First-principles data

alpha-Al2O3 [R-3c, no. 167], Zn_Al–Zr_Al complex, charge +1, spin 1/2, about C1 symmetry, nucleus: O with 3 Al at 1.86 to 2.02 Å, with the most spin by DFT-HSE06 → ¹⁷O Fermi contact term -47.5 MHz, anisotropic part b of the ¹⁷O hyperfine interaction (A∥ = a_iso + 2b) -107 MHz, ¹⁷O CQ -11.7 MHz, η 0.29, Voronoi spin population of the atom 0.677 electrons, s contribution to the site's PAW-sphere spin magnetisation 0.011 electrons
monoclinic HfO2 [P21/c, no. 14], Ba_Hf–F_O complex, charge 0, spin 1/2, on the O site with 3 Hf at a mean 2.08 Å, about C1 symmetry, nucleus: O with 3 Hf at 2.05 to 2.11 Å, 2.66 Å from the atom with the most spin by PBEsol on HSE06 geometries (remark: this charge is never the stable one) → ¹⁷O Fermi contact term -4.84 MHz, anisotropic part b of the ¹⁷O hyperfine interaction (A∥ = a_iso + 2b) -5.59 MHz, ¹⁷O CQ -0.47 MHz, Voronoi spin population of the atom 0.035 electrons
monoclinic ZrO2 [P21/c], Au on Zr's site, charge 0, spin 1/2, about C1 symmetry, nucleus: O with 3 Zr at 2.08 to 2.18 Å, 2.71 Å from the atom with the most spin by r²SCAN on HSE06 geometries (remark: this charge is never the stable one; in a test radical the isotropic part was over 25% off the all-electron value) → ¹⁷O Fermi contact term -3.78 MHz, anisotropic part b of the ¹⁷O hyperfine interaction (A∥ = a_iso + 2b) -4.51 MHz
A-La2O3, Ge_La–Ge_La complex, charge +1, spin 1/2, about C1 symmetry, nucleus: O with 1 Ge at 1.87 Å and 5 La at 2.76 to 3.03 Å, 1.87 Å from the atom with the most spin by r²SCAN on HSE06 geometries (remark: this charge is never the stable one; in a test radical the isotropic part was over 25% off the all-electron value) → ¹⁷O Fermi contact term -53.5 MHz, anisotropic part b of the ¹⁷O hyperfine interaction (A∥ = a_iso + 2b) -22.3 MHz
rutile GeO2 [P42/mnm], Ag on Ge's site, charge -1, spin 1, about D2h symmetry, nucleus: O with 3 Ge at 1.87 to 1.90 Å, 4.46 Å from the atom with the most spin, mean of 8 alike by PBEsol on HSE06 geometries → ¹⁷O Fermi contact term -1.22 MHz, anisotropic part b of the ¹⁷O hyperfine interaction (A∥ = a_iso + 2b) -0.97 MHz, ¹⁷O CQ 7.82 MHz, Voronoi spin population of the atom 0.010 electrons
α-quartz O2Si, Hf_Si–S_O complex, charge +3, spin 1/2, about C1 symmetry, nucleus: O with 1 S at 1.58 Å and 1 Si at 1.74 Å, 1.58 Å from the atom with the most spin by DFT-HSE06 → ¹⁷O Fermi contact term -20.8 MHz, anisotropic part b of the ¹⁷O hyperfine interaction (A∥ = a_iso + 2b) -30.9 MHz, ¹⁷O CQ -9.68 MHz, η 0.19, Voronoi spin population of the atom 0.169 electrons, s contribution to the site's PAW-sphere spin magnetisation 0.004 electrons
HfO4Zr [Pc, no. 7], Sc_Hf–Sc_Hf complex, polar orthorhombic phase, Hf and Zr in alternate (001) planes, charge -1, spin 1/2, about C1 symmetry, nucleus: O with 1 Hf at 2.02 Å, 1 Zr at 2.12 Å and 1 Sc at 2.16 Å, 2.68 Å from the atom with the most spin by DD-PBE0 on HSE06 geometries (remark: this charge is never the stable one) → ¹⁷O Fermi contact term -6.15 MHz, anisotropic part b of the ¹⁷O hyperfine interaction (A∥ = a_iso + 2b) -7.62 MHz, Voronoi spin population of the atom 0.043 electrons
antiferrodistortive O3SrTi, point defect Ru_Ti, charge 0, spin 1, about C1 symmetry, nucleus: O with 1 Ti at 1.92 Å, 1 Ru at 1.99 Å and 2 Sr at 2.66 Å, 1.99 Å from the atom with the most spin by DD-PBE0 on HSE06 geometries (remark: some of the distortion may be the host's own) → ¹⁷O Fermi contact term -0.15 MHz, anisotropic part b of the ¹⁷O hyperfine interaction (A∥ = a_iso + 2b) -3.46 MHz, ¹⁷O CQ -4.05 MHz, Voronoi spin population of the atom 0.038 electrons